Q: What does rev-vdW-DF2 give for splitting of chemisorbed CH3CHCH into adsorbed CH2CHCH and a hydrogen adatom on Al-terminated Ni2Al3(10-11) (remark: not checked against measurements)?
A: The ΔE_r (each adsorbed species calculated separately) is -0.33 eV.

Task: estimate the rev-vdW-DF2 result for the reaction Ti(C6H6)2(NH3)* → Ti(C6H6)(NH3)* + C6H6* on N/Ti-terminated TiN(100) (remark: this method puts whole depositions too far uphill).
Answer: ΔE_r (each adsorbed species calculated separately) -0.74 eV